We ran PBEsol on HSE06 geometries on the C_O-Si_Zr complex in m-ZrO2 (charge +1, spin 1/2, on the O site with 4 Zr at a mean 2.21 Å, about C1 symmetry, nucleus: Zr with 7 O at 2.02 to 2.31 Å, 3.21 Å from the atom with the most spin) (remark: this charge is never the stable one) and found that its ⁹¹Zr quadrupole coupling constant CQ is -37.2 MHz and its Voronoi spin population of the atom is 0.012 electrons.